We ran SevenNet-0+D3(BJ) (machine-learned potential) on XeBr₂ (space group #139) (remark: doubtful: it relaxed to a cell whose proportions differ from the given one's by over 8%) and found that its wavenumber of the lowest-lying optical phonon at the Brillouin zone centre (negative if imaginary) is 65.35 cm-1.
We ran PET-OMAD-S (machine-learned potential) on HfTaV₂Ge₂ (space group #99) and found that its wavenumber of the lowest-lying optical phonon at the Brillouin zone centre (negative if imaginary) is 86.27 cm-1.
We ran PET-MAD-S 1.6 (machine-learned potential) on SrB₂S₄ (space group #87) and found that its wavenumber of the lowest-lying optical phonon at the Brillouin zone centre (negative if imaginary) is -80.18 cm-1.
We ran MACE-MPA-0 (machine-learned potential) on FeIr₂Al₃ (space group #123) and found that its wavenumber of the lowest-lying optical phonon at the Brillouin zone centre (negative if imaginary) is 90.11 cm-1.